cubic Al3Sc [Pm-3m], random distribution of Pd on the Al sublattice, c = 2.9/100 per lattice site, or 4% relative to Al sites only by PBEsol -> smallest nearest-neighbour separation between palladium atoms 3.00 angstrom, d_min(Pd–Sc) 2.87 angstrom, d_min(Pd–Al) 2.72 angstrom, smallest nearest-neighbour separation between scandium atoms 3.97 angstrom, d_min(Sc–Al) 2.80 angstrom, smallest nearest-neighbour separation between aluminum atoms 2.74 angstrom